{"compound": "ZnN6", "space_group": "P21/c", "system": "+0.5% biaxial strain in the (100) plane", "method": "rVV10", "lowest ω_opt(Γ) (< 0 if imaginary) [cm⁻¹]": 30.81}
{"compound": "Mn-Os-Sn compound Mn2OsSn", "space_group": "F-43m, no. 216", "method": "DFT-HSE06", "lowest ω_opt(Γ) (< 0 if imaginary) [cm⁻¹]": 126.0}
{"compound": "Mo3S3Se2Te", "space_group": "P3m1, no. 156", "system": "+1.6% uniaxial strain along [1-100]", "method": "rVV10", "lowest ω_opt(Γ) (< 0 if imaginary) [cm⁻¹]": 19.73}
{"compound": "PbZn4Te2Se3", "space_group": "Cm, no. 8", "system": "on the lattice of PbCd4Te2Se3", "method": "DFT-r2SCAN", "lowest ω_opt(Γ) (< 0 if imaginary) [cm⁻¹]": 33.79, "mean high-frequency relative permittivity": 7.606, "isotropically averaged refractive index n(λ → ∞)": 2.758}
{"compound": "InGa3As2SbP", "space_group": "Pm, no. 6", "method": "DFT-r2SCAN", "lowest ω_opt(Γ) (< 0 if imaginary) [cm⁻¹]": 44.48}
{"compound": "Zn5SSe4", "space_group": "I-4, no. 82", "method": "Stillinger-Weber (force field)", "lowest ω_opt(Γ) (< 0 if imaginary) [cm⁻¹]": 105.2}
{"compound": "fluorite CeO2", "system": "-1.6% biaxial strain in the (001) plane", "method": "DFT-PBEsol", "lowest ω_opt(Γ) (< 0 if imaginary) [cm⁻¹]": 295.8, "lattice thermal conductivity at 300 K, averaged over x, y and z [W/(m K)]": 19.96, "lattice thermal conductivity perpendicular to the c axis at 300 K [W/(m K)]": 20.12, "κ_ph ∥ c at 300 K [W/(m K)]": 19.62, "mean κ_lat of the monoisotopic crystal at T = 300 K [W/(m K)]": 20.00, "measured": "unstrained CeO2 (Fm-3m): thermal conductivity 11.5 W/(m K) (ceramic, 310.9 K, bulk density 6.20 g/cm3)"}
{"compound": "Sr4S2BrCl3", "space_group": "Cm, no. 8", "method": "DFT-PBEsol", "lowest ω_opt(Γ) (< 0 if imaginary) [cm⁻¹]": 62.46, "mean high-frequency relative permittivity": 3.425, "isotropically averaged refractive index n(λ → ∞)": 1.851}